Simulation summary

r²SCAN predicts that Ba(NO₂)₂·H₂O in P6₅, #170 has a r2SCAN gap without the coupling of 2.85 eV.

r²SCAN gives Br₂CsFGe in Cm, #8 a r2SCAN gap without the coupling of 2.17 eV.

r²SCAN gives cesium tetrachloropalladate(II) in P4/mmm, #123 a r2SCAN gap without the coupling of 1.99 eV.

r²SCAN gives PBr3 in Pnma a r2SCAN gap without the coupling of 3.31 eV.